DFT results

Q: What does r2SCAN meta-GGA give for Cl solute atom at the Σ3 (111) symmetric tilt grain boundary about [1-10] in fcc Rh (one solute atom per 0.75 nm²) (remark: this method missed its lab check)?
A: The solute segregation energy to the lowest-energy site from a substitutional site in bulk Rh (negative if bound) is -0.12 eV.